Calculated properties

Si (elemental silicon), defect pair of a substitutional S dopant and a substitutional Pt dopant, total spin moment of 0 μB in the +2 charge state and 1 μB in the +1 charge state
functional: DD-r²SCAN
remark: the carrier changes its orbital on the way; such barriers missed their lab check, and real ones can be far lower
Marcus capture barrier (electron capture at charge +2): 1.28 eV
classical capture barrier from the configuration-coordinate curves (hole capture at charge +1): 0.05 eV
Marcus capture barrier (hole capture at charge +1): 0.05 eV

bare α-quartz SiO<sub>2</sub>(0001), closed by siloxane bridges, one impact of a neutral 25 eV Ar atom, incident along the normal, aimed at a point 0.1 Å from the highest Si atom, on a line that passes 1.57 Å from O at the top and 1.51 Å from O 0.1 Å below the top, slab at 0 K, depths below the host's highest atom, negative above it
functional: r²SCAN molecular dynamics
remark: one trajectory, not a mean
gain in potential energy (at 57.5 fs): 11.40 eV
gain in potential energy (at 74 fs): 10.34 eV
gain in potential energy (at 115.4 fs): 12.03 eV
gain in potential energy (at 530.5 fs): 3.00 eV